Simulation summary

## rhombohedral RbIBrF (space group R3m)
r²SCAN+rVV10 results
formation energy from the elements: -1.5 eV/atom